1. Co₄Mo₂NbTa in #115, biaxial ε_∥ = +0.5%, (001) plane: OFR2 density of states within about 0.2 eV of the Fermi energy 1.343 states/eV per atom